DFT results

hydroxylated wurtzite ZnO(0001) (5.6 bridging OH/nm²), surface Zn atom (bonded to 4 O; 1.2 Å below the adsorbate-free surface's top heavy atom; one of 3 alike) beside the adsorbed product of the step O-H* + InMe3 → O-InMe2* + CH4, coverage 0.92 × 10¹⁴ cm⁻²; r2SCAN ΔSCF on r2SCAN+rVV10 geometries (remark: its lab check passed, but had no case like this; the slab has an unscreened polarization field; the product may have lower forms); Zn 2p3/2 final-state shift vs. the substrate line 0.22 eV